First-principles data

With GFN1-xTB (tight binding), we obtain for the lead mercury selenide Pb₄HgSe₅ in I4/mmm an elastic stiffness c44 of 13.65 GPa and a ν_H of 0.300.
Calculations on the silver cobalt indium fluoride Ag₂CoInF₇ in Imma with PBE+U yield a ΔH_f of -2.13 eV/atom.
With DFT (PBEsol), we obtain for the chromium titanium tantalum nitride CrTiTaN₃ in P3̄m1 a ΔH_f of -1.19 eV/atom.
Calculations on the yttrium gallium aluminum arsenide YGa₂AlAs₄ in Pm with r2SCAN meta-GGA yield a calculated E_g^dir of 0.772 eV.
Calculations on the indium gallium antimonide In₂Ga₃Sb₅ in R3m with PBE+D3(BJ) (remark: doubtful) yield a density of states N(E) averaged over approximately E_F ± 0.2 eV of 0.026 states/eV per atom.
With LAK, we obtain for the tungsten platinum silicide W₄PtSi₇ in Amm2 (at 4 GPa) a density of states N(E) averaged over approximately E_F ± 0.4 eV of 0.389 states/eV per atom.
With DFT-LDA, we obtain for the indium gallium arsenide InGa₂As₃ in Imm2 a ΔH_f of -0.28 eV/atom.
Calculations on Sn₄S₃Se in Imm2 (-3% uniaxial strain along [100], other dimensions held) with rev-vdW-DF2 yield a ΔE vs. the undeformed cell of 6.542 meV per atom and an applied uniaxial stress (σ > 0 for tension) of -2.796 GPa.
With GFN1-xTB (tight binding), we obtain for NbMoS₃Se in P3m1 a V/N of 17.3 Å^3/atom.
Calculations on GeTiO₄ in Cmmm with GW (G₀W₀@PBE) yield a calculated E_g of 2.88 eV.
With PET-OMat-S+D3(BJ) (machine-learned potential), we obtain for ZrTiCo2As2 in P-4m2 (remark: without LO-TO splitting) a highest Γ-point phonon frequency of 304 1/cm.
Calculations on the barium strontium hydride BaSrH₄ in P4/mmm with DFT-LDA yield a G_VRH of 22.23 GPa, a Young's modulus E in the Hill approximation of 55.54 GPa, an elastic stiffness c11 of 65.56 GPa, an elastic stiffness c12 of 18.36 GPa and an elastic stiffness c13 of 24.17 GPa.
With SCAN, we obtain for TaWSe2Te2 in P-6m2 (remark: doubtful: it includes the strain energy of another functional's geometry) a ΔH_f of -0.42 eV/atom.
With DFT-LDA, we obtain for Sc₂InBN₄ in Cmmm a V/N of 10.3 Å^3/atom.
With GW (G₀W₀@LDA), we obtain for periclase (MgO) a calculated E_g of 7.19 eV. In the lab, MgO (Fm-3m) shows a band gap of 7.77 eV (rocksalt, 300 K).
With optB88-vdW, we obtain for the niobium telluride NbTe₂ in R3m (at 8 GPa) a density of states N(E) averaged over approximately E_F ± 0.2 eV of 0.898 states/eV per atom and a mean magnitude of the group velocity on the Fermi surface of 2.530 10⁵ m/s.